{"compound": "bilayer of PtSSe (Se-Pt-S from the bottom) on H-MoTe2 sliding from AbA BcA to AbA CaB stacking", "system": "site order bottom to top, uppercase = anion, coherently strained layers", "method": "r2SCAN+rVV10", "remark": "not checked against measurements", "interlayer binding energy (in AbA BcA stacking) [meV/Å²]": 19.97, "sliding barrier (out of AbA BcA stacking) [meV per unit cell]": 19.97, "sliding barrier per area (out of AbA BcA stacking) [meV/Å²]": 1.808, "energy barrier along the sliding pathway from the AbA CaB-stacked structure [meV per unit cell]": 17.23, "peak interlayer shear stress (out of AbA BcA stacking) [MPa]": 440}
{"compound": "α-Al2O3", "space_group": "R-3c", "system": "Zn on Al's site next to Zr on Al's site, charge +1, spin 1/2, about C1 symmetry, nucleus: Zn with 5 O at 1.88 to 2.23 Å, part of the defect, 2.41 Å from the atom with the most spin", "method": "DD-PBE0 on HSE06 geometries", "quadrupole coupling constant of ⁶⁷Zn [MHz]": 31.8, "spin density integrated over the atom's Voronoi cell [electrons]": 0.017}
{"compound": "In-Ga-Zn oxide (amorphous, 1:3:6 metal atomic ratio)", "system": "Ga atom (with a share of the trapped electrons; neighbours O at 1.90, 1.92 and 1.96 Å; nearest metal Zn at 2.43 Å; 3.41 Å from the defect) at interstitial H (charge -1; as a hydroxyl; nearest metals Ga at 2.5 Å, Zn at 2.5 Å, In at 3.0 Å, In at 3.0 Å and Ga at 3.0 Å)", "method": "HSE06 ΔSCF on r2SCAN geometries", "remark": "not checked against measurements; a learned potential made the glass; it may ionize in a larger cell; metals trap two of the electrons, and in HSE06 such forms are almost never as stable as charge +1; without the cell's charged background, about 0.2 eV higher per unit of positive charge", "Ga 2p binding energy relative to the average for gallium in the defect-free film [eV]": -0.98}
{"compound": "ordered Ga₀.₁₂₅Al₀.₈₇₅N", "space_group": "Cm, no. 8", "system": "Nb_Al center, chemically ordered alloy, 4b site, 4 N neighbors, mean bond length 1.89 Å", "method": "DD-RSH-CAM", "emission FWHM at 300 K for hole capture in charge state +1 [eV]": 0.66}
{"compound": "amorphous Ga-Zn mixed oxide with a molar Ga-to-Zn ratio of 2:1", "system": "O atom (bonded to 2 Ga and 1 Zn; 3.83 Å from the defect) at interstitial H (charge -1; as H on metal; nearest metals Zn at 1.6 Å, Ga at 1.9 Å, Ga at 2.9 Å, Ga at 2.9 Å and Ga at 3.0 Å)", "method": "HSE06 on r2SCAN geometries", "remark": "such values missed their lab check; a learned potential made the glass; usually not the lowest form at this charge", "oxygen-17 quadrupolar coupling C_Q [MHz]": 5.55}
{"compound": "a free-standing (100) film of 6 cation layers cut from cubic (Fm-3m) HfO2", "system": "with 1 H2O taken up on each face per 25 Å² cell", "method": "r2SCAN+rVV10", "remark": "not checked against measurements; the film left that phase as it relaxed, and what it became depends on the search", "average bond length d_avg of surface O coordinated to 2 metal atoms [angstrom]": 2.00, "mean Bader charge qB of μ_2-O at the surface [e]": -1.28, "average bond length d_avg of surface O coordinated to 3 metal atoms [angstrom]": 2.12, "mean Bader charge qB of μ_3-O at the surface [e]": -1.34, "average M–OH bond length for surface OH coordinated to 2 cations [angstrom]": 2.15, "average net charge from Bader analysis of surface OH attached to 2 metal centers [e]": -0.67}
{"compound": "Ge-capped Si(001)-(2×1) surface, otherwise clean", "system": "reaction SbH* → Sb* + H* (decomposition of an adsorbed fragment; the group's H moves to a surface Ge atom that is two bonds from its site) bridging the two atoms of one dimer (Ge and Ge), simulation cell of area 2.36 nm²", "method": "r2SCAN+rVV10", "remark": "the path was followed in a higher electronic state", "Δμ⊥ of the cell (outward), products adsorbed relative to the surface before the step [e Å]": 0.01}
{"compound": "interstitial gallium near the interface between amorphous Al₂O₃ and the underlying amorphous InGa₃Zn₂O₈", "system": "interface 1, 1.8 Å into a-InGa₃Zn₂O₈, charge +3: bonded to 4 O, charge +1: bonded to 3 O + 1 Zn", "method": "HISS", "remark": "one site in one model; shallow levels aren't counted; includes a wider rearrangement of the stack; its depth differs with its charge", "equilibrium charge state for EF = E_VBM of a-InGa₃Zn₂O₈ [e]": 3, "equilibrium defect charge in the n-type limit, EF = EC of amorphous InGa₃Zn₂O₈ [e]": 1}
{"compound": "elementary step CHOH* → COH* + H* at the Al/Ru-terminated (110) surface of RuAl", "method": "harmonic transition-state theory on RPBE//rev-vdW-DF2", "remark": "the saddle is mainly another motion than the bond's breaking", "base-10 logarithm of the forward reaction rate constant in s⁻¹ at 200 °C": 11.0, "base-10 logarithm of the forward reaction rate constant in s⁻¹ at 300 °C": 11.4, "base-10 logarithm of the forward reaction rate constant in s⁻¹ at 400 °C": 11.7, "log10(k_rev/s⁻¹) at 300 °C, per site at unit coverages": 3.3}
{"compound": "TiN", "space_group": "Fm-3m", "system": "ordered alloy with Cl on 1 of 8 N sites, neutral Ti8N7Cl cell of symmetry Fm-3m, in tension along [100], other stresses relaxed", "method": "DFT-r2SCAN", "true stress σ at a tensile strain of 1% [GPa]": 4.65, "true stress σ at a tensile strain of 2.5% [GPa]": 10.6, "true stress σ at a tensile strain of 5% [GPa]": 17.8, "true stress σ at a tensile strain of 7.5% [GPa]": 22.2, "true stress σ at a tensile strain of 10% [GPa]": 24.4, "true stress σ at a tensile strain of 12.5% [GPa]": 25.7}
{"compound": "tetragonal MoSi₂(110) (Mo/Si-terminated) with N in a subsurface interstitial site", "system": "1.9 N nm⁻², minimum-energy subsurface site no deeper than 2.15 Å", "method": "rev-vdW-DF2", "remark": "a host atom moved far off its site", "smallest of the three nitrogen vibration frequencies in the rigid-lattice approximation [cm^-1]": 222, "N vibrational frequency (second highest of three modes, frozen lattice) [cm^-1]": 294, "vibrational wavenumber of N in the frozen host (highest of its three modes) [cm^-1]": 645}
{"compound": "solid Pt(C9H5F5NO)2 (C9H5F5NO has SMILES [O-]C(=Cc1ccccn1)C(F)(F)C(F)(F)F)", "system": "molecular crystal, space group P21/c, 2 formula units per primitive cell, hypothetical packing copied from the Pd analogue", "method": "rev-vdW-DF2", "remark": "this method missed its lab check on differences between like compounds; this functional's sublimation energies depend on the pseudopotentials", "molar sublimation enthalpy Δ_subH_m(298 K) [kJ/mol]": 152.2}
{"compound": "α-cristobalite SiO₂(101) with a single-silanol density of 4.9 nm⁻²", "system": "band of the O-C stretch of CH3 bonded to O (mixed with the bend of OH bonded to Hf and Si; the lower in wavenumber of 2 such; one mode per cell) at the reacting site after the step O-Hf(OMe)3* + H2S → O-Hf(OMe)2(SH)* + MeOH (earlier: Hf(OMe)4 monomer binds at O-H and loses OMe as MeOH), simulation cell of 1.6 nm²", "method": "DFT-PBEsol", "remark": "not checked against measurements; the product may have lower forms", "IIR per cell (E ⊥ surface) [km/mol]": 8.4}
{"compound": "amorphous In-Ga oxide (In:Ga = 2:1)", "system": "In atom (bonded to 6 O and 1 H; to 7 O without the defect; 2.29 Å from the defect) at an O vacancy holding two H (charge 0; as two H on metals; the missing O was bonded to 1 In and 2 Ga; nearest metals Ga at 2.0 Å, Ga at 2.1 Å, In at 2.4 Å, In at 2.9 Å and Ga at 3.6 Å)", "method": "HSE06 on r2SCAN geometries", "remark": "such values missed their lab check, which had only other elements; a learned potential made the glass", "quadrupole coupling constant C_Q of ¹¹⁵In [MHz]": -199}
{"compound": "clean GaN(101̄0) surface", "system": "C atom (bonded to 3 H and C; C-C 1.53 Å; one of 3 alike) of intact adsorbed SiH3(NiPr2), θ = 1.01 nm⁻²", "method": "HSE06 ΔSCF on r2SCAN+rVV10 geometries", "remark": "not checked against measurements; at best metastable, as a reacted form is lower", "C 1s binding energy shift relative to C bonded to 3 H and C in gas-phase SiH₃(NiPr₂) [eV]": 0.23}
{"compound": "bare Cu(100) surface", "system": "S atom (in F3S, which has no bond to the surface; bonded to 3 F) of reacted SF6 (split into F3S (with no bond to the surface) and 3 × F (on Cu)), θ = 0.99 nm⁻²", "method": "r2SCAN ΔSCF on r2SCAN+rVV10 geometries", "remark": "not checked against measurements; other products may be lower", "sulfur 2p3/2 chemical shift (initial-state part, relative to sulfur bonded to 6 F in SF₆ vapour, after adding the work function of the surface without adsorbates) [eV]": -2.97}
{"compound": "RuTi", "space_group": "Pm3̄m, no. 221", "system": "vacancy-assisted Ag migration, substituting for Ti, as a complex with a vacant Ti site", "method": "PBEsol on r2SCAN geometries", "remark": "the same calculation in r2SCAN missed its lab check; may not be converged with the cell's size; an upper bound", "Ea for diffusion at constant cv [eV]": 3.05}
{"compound": "single W adatom on Ru(0001) with 0.25 ML Ga substituted into the top layer", "method": "DFT-PBEsol", "remark": "the added element's arrangement is assumed", "shortest interatomic distance to Ru at the top of the lowest hopping barrier [angstrom]": 2.21, "height above the topmost atom of the clean surface at the saddle point of the lowest-barrier hop [angstrom]": 1.42, "Bader charge at the saddle point of the lowest-barrier hop [e]": 0.38, "magnitude of the adatom's Hirshfeld spin moment at the transition state of the lowest-barrier hop [μ_B]": 0.00}
{"compound": "4H-SiC(000-1), with one H on each top C atom, after replacing 1.0 H per nm² by Br", "system": "reaction H(surface) + 1/2 Br2(g) → Br(surface) + 1/2 H2(g), 0.98 nm² cell", "method": "HSE06//r2SCAN+rVV10", "remark": "r2SCAN+rVV10 missed its lab check on metals; on the hexagonally stacked one of this polytype's two terraces", "average ΔE of reaction over the coverage range from zero to the present coverage [eV]": 0.23}
{"compound": "bare β-Si₃N₄ (101̄0) surface", "system": "Hf atom (bonded to 4 N, and to N of the surface) of intact adsorbed Hf(NMe2)4, θ = 0.76 nm⁻²", "method": "r2SCAN on r2SCAN+rVV10 geometries", "remark": "at best metastable, as a reacted form is lower; a bond of the surface opens; less sure, as electrons probably drifted into a level that the hole pulls down", "Hf Bader charge (core-hole state, incl. hole charge) [e]": 2.28, "ΔN_Bader of the adsorbate (core-hole state minus ground state, overestimates charge transfer)": 0.21}
{"compound": "the reaction HCOOH* → HCO* + OH* on Ir(211) precovered with 1.6 (Cp) per nm²", "system": "1.82 nm² cell", "method": "rev-vdW-DF2", "remark": "this method missed its lab check on clean surfaces' barriers; the clean surface's cell may differ in width", "change in apparent activation energy relative to the clean surface, both measured from the gas phase [eV]": -0.01}
{"compound": "hydroxylated (0001) surface of hexagonal La₂O₃ with 10.0 OH groups per nm²", "system": "N atom (in C6H18N3Zr; bonded to 2 C and Zr; accepting an H bond from O; one of 3 alike) of the adsorbed product of the step O-H* + Zr(NMe2)4 → O-Zr(NMe2)3* + HNMe2, θ = 0.83 nm⁻²", "method": "r2SCAN ΔSCF on r2SCAN+rVV10 geometries", "remark": "not checked against measurements; one of several forms of this termination; the surface is metastable, as it has a lower form; the product may have lower forms", "nitrogen 1s binding-energy shift due to initial-state effects, relative to N bonded to 2 C and Zr in an isolated TDMAZr molecule [eV]": -1.07}
{"compound": "interstitial Ag in amorphous Ta₂O₅", "system": "q = -1, EF = Eg/2 above the VBM, average of the lowest-energy sites of all cells", "method": "DD-PBE0 on r2SCAN geometries", "remark": "not checked against measurements; a learned potential made the glass; the glass settled further in some cells; charge or spin leaves the guest in some cells", "solution energy relative to a free Ag atom [eV]": 1.53}
{"compound": "protonolysis reaction SiBr₃NH₂(g) + NH₃(g) → SiBr₂(NH₂)₂(g) + HBr(g)", "method": "transition-state theory with Eckart tunneling on ωB97M-V//ωB97X-D3(BJ)", "remark": "this method missed its lab check on rates", "common logarithm of the high-pressure limiting rate coefficient in cm³ molecule⁻¹ s⁻¹ at 100 °C": -16.9, "common logarithm of the high-pressure limiting rate coefficient in cm³ molecule⁻¹ s⁻¹ at 200 °C": -16.4, "common logarithm of the high-pressure limiting rate coefficient in cm³ molecule⁻¹ s⁻¹ at 300 °C": -16.0, "common logarithm of the high-pressure limiting rate coefficient in cm³ molecule⁻¹ s⁻¹ at 400 °C": -15.7}
{"compound": "clean NiSi(010) slab (Miller indices referred to the Pnma cell with b shortest)", "system": "N atom (bonded to 2 H and C, and to Si of the surface) of intact adsorbed MeNH2, θ = 0.89 nm⁻²", "method": "RPBE ΔSCF on r2SCAN+rVV10 geometries", "remark": "not checked against measurements; the thin slab distorts; the surface is metastable, as it has a lower form", "core-level N 1s binding-energy shift (relative to N bonded to 2 H and C in gaseous MeNH2, after adding the adsorbate-free surface's work function) [eV]": 0.46}
{"compound": "initially bare amorphous-phase InGaZnO₄ with 7.7 × 10¹⁴ S atoms/cm² incorporated in place of O", "system": "cell area 1.16 nm²", "method": "r2SCAN+rVV10", "remark": "a rebuilt layer, which a real surface needn't reach; from a provisional projection; one patch of a glass that a learned potential made; the slab may be too thin", "initial-state average ICOHP of the back bonds to O left unbroken, for surface Ga that gains 1 added S neighbours [eV]": -5.81, "final-state average ICOHP of the unbroken back bonds to O of surface Ga atoms having 1 added S neighbors [eV]": -5.59}
{"compound": "the gas-phase dissociative ionization e⁻ + Sn(NMe2)2 → Sn(NMe2) + NMe2⁺ (rearranged) + 2 e⁻", "method": "PBE0-D3(BJ)//ωB97X-D3(BJ)", "remark": "not checked against measurements", "thermodynamic energy threshold E_thr at 0 K [eV]": 8.30}
{"compound": "dissociation of adsorbed CH₃CH₂I into adsorbed CH₂CH₂I and H on Cl-precovered Mo(110) (8.9 Cl atoms per nm²)", "system": "A = 1.12 nm²", "method": "RPBE//rev-vdW-DF2", "remark": "the barrier may be too high, as the path starts above the reactants' lowest state; the layer rearranges into a higher form than its reference, and a lower one may exist; the reactant is unbound in this method, so this means little", "barrier height from the adsorbed reactant to the transition state [eV]": 2.53}
{"compound": "the aqueous reaction Si(OH)(CH3)(OSiH3)2 + NH2OH → CH4 + Si(OH)(ONH2)(OSiH3)2", "system": "undissociated molecules at 1 mol/L in pure water, no explicit solvent", "method": "LC-ωPBE-D3(BJ)/SMD//B3LYP-D4", "remark": "checked against only a few measurements", "Gibbs free energy of reaction at 25 °C [kJ/mol]": -77.2}
{"compound": "Si(100)-(2×1)-H phase with all dimers doubly occupied as H–Si–Si–H", "system": "band of the bend of SiH bonded to three Si (6 modes per cell) at the reacting site after the step Si-H* + Mo(NtBu)2(NMe2)2 → Si-Mo(NtBu)2(NMe2)* + HNMe2, simulation cell of 1.2 nm²", "method": "rev-vdW-DF2", "remark": "not checked against measurements; the product may have lower forms", "IIR per cell (E ⊥ surface) [km/mol]": 1.1}
{"compound": "tetragonal-phase Hf₀.₅Zr₀.₅O₂ (P42/nmc) with substitutional nitrogen on 3.12% of the anion sublattice and 1.56% of oxygen sites left empty as compensating vacancies", "system": "polar-phase (111) in-plane lattice, ε∥ = +2%, this phase in its lowest-energy epitaxial orientation, single quasirandom Hf₁₆Zr₁₆O₆₁N₂ supercell", "method": "DFT-r2SCAN", "remark": "the same calculation in r2SCAN+rVV10 missed its lab check; the tetragonal cell is distorted, and is tetragonal only on average; linear only in small fields", "mean static relative permittivity at constant strain": 31.3, "out-of-plane static dielectric constant (constant strain, fourfold axis ~55° from the surface normal)": 26.5, "ε_min^S (static, smallest principal value)": 20.5, "ε2^S (static, ε1^S ≤ ε2^S ≤ ε3^S, principal values)": 31.4, "largest principal static dielectric constant at fixed strain": 42.0}
{"compound": "BN", "space_group": "P6₃mc, no. 186", "system": "wurtzite phase, under uniaxial tensile stress in the [21̄1̄0] direction", "method": "RPBE", "remark": "the same calculation in r2SCAN missed its lab check; in r2SCAN an instability sets in before the peak", "theoretical tensile strength, taken at the first true-stress peak [GPa]": 86.3}